| crystal | space group | method | ⟨ħω_LO⟩ [meV] |
|---|---|---|---|
| Sm3SbO3 | C2/m | DFT-r2SCAN | 41 |
| SrTeS3 | Pna2_1 | r2SCAN+rVV10 and r2SCAN | 28 |